* wurtzite AlAs (No. 186), neutral As vacancy, Al-rich case, periodic cell with 72 atoms: r²SCAN+D4 (remark: doubtful: it includes the strain energy of another functional's geometry) defect formation energy 3.5 eV
* (101)-oriented Na4SSe surface (No. 123), t_film = 3.8 Å: LAK ionization potential 4.2 eV
* TaWS4 (Cm), sheet, 3 layers: r²SCAN+rVV10 cleavage energy 0.4 J/m²
* (11-20)-oriented TaSiC2 surface (No. 156), t_film = 8.0 Å: LDA density of states within about 0.2 eV of the Fermi level 0.257 states/eV per atom